Calculated properties

tetragonal spinel MnV2O4 (I4_1/a) | r2SCAN+U | magnetic moment: 0.1 μ_B/atom [expt.: MnV2O4 (spinel, Fd-3m): saturation moment per atom = 0.293 μB (4 K)]
La2Mn6Rh7WO24 (P-1) | hybrid DFT (HSE06) | D_calc: 7.35 g/cm^3 | energy above the convex hull of competing phases: 91 meV atom⁻¹
BaNi2Si (Pmmn) | DFT (r2SCAN) | theoretical E_g: 0.0 eV
CaMg2N2 (P-3m1) | r2SCAN+U, scaled to measurement (remark: relaxed in a mixed state, so perhaps too high) | r2SCAN+U-derived photon energy of Mn(II) emission: 1.96 eV
Ba2La2Co4O11 (Pmmm) | hybrid DFT (HSE06) | formation energy per atom: -2.2 eV atom⁻¹
BaGdCuSe3 (Cmcm) | r2SCAN+rVV10 | magnetic moment: 0.0 μ_B/atom
In6Sn7(01-18) surface (R-3m) | RPBE | E_surf: 0.2 J/m²
two-layer pseudowollastonite (CaSiO3) (C2/c) | DFT (r2SCAN) | D_calc: 2.92 g/cm^3 | energy above the convex hull of competing phases: 17 meV atom⁻¹ | cohesive energy per atom: 6.31 eV atom⁻¹ [expt.: density = 2.9 g/cm³ (pseudowollastonite)]
VMo2O6 (P4_2/mnm) | r2SCAN+U+rVV10 | formation energy per atom: -2.2 eV atom⁻¹
Bi4SiSe7 (P-3m1), silver interstitial defect | a hydrogen-like model (on r2SCAN+rVV10's band mass) (remark: a hydrogen-like estimate) | donor transition level below the conduction band minimum: 0.00 eV
Cu2CdGeTeSe3 (Cm) | DFT (r2SCAN) | D_calc: 5.76 g/cm^3 | energy above the convex hull of competing phases: 17 meV atom⁻¹ | cohesive energy per atom: 3.18 eV atom⁻¹
Ti3PdZn2 (P4/mmm) | r2SCAN+rVV10 (remark: the magnetic order is undecided) | magnetic moment: 0.0 μ_B/atom
CaRh2Sn2 (P4/nmm) | DFT (r2SCAN) | modulus of rigidity (G): 25 GPa | Young's modulus: 69 GPa
FeCoB(130) surface (Fmmm) | DFT (r2SCAN) | work function: 4.8 eV
LaNi4Si (Cmmm), oxygen interstitial defect | DFT (r2SCAN) | O–host binding energy for a single guest atom: 2.39 eV | ΔV on adding one O atom: 6.7 Å^3 | change in total magnetic moment of the cell on adding one O atom: 0.00 Bohr magnetons
RbScBr3 (P6_3/mmc) | r2SCAN+rVV10 | magnetic moment: 0.0 μ_B/atom